Crystal  Symmetry  Functional  Result
Ba2HfTe4  Pbam  DFT-HSE06  theoretical band gap 1.1 eV
ZrSn2O6  Cmmm, no. 65  the study of doping limits (r2SCAN, against HSE06's band edges)  p-type pinning energy relative to the VBM 0.84 eV; n-type doping limit below the CBM -1.16 eV
LuCoGa  Pnma, no. 62  DFT-r2SCAN  bulk elastic modulus 90 GPa
TlSbO2  C2/c, no. 15  r2SCAN+rVV10  density ρ 7.47 g/cm³; energy above the convex hull of competing phases 10 meV per atom; atomisation energy per atom 3.93 eV atom⁻¹